[DFT (PBEsol)] B at the symmetric Σ7 (21-30)[0001] tilt GB in hexagonal close-packed Ru, 1.64 solute atoms per nm² (remark: the same calculation in r2SCAN missed its lab check): E_seg at the most stable site (reference: most stable site in bulk Ru, negative = bound) = -2.08 eV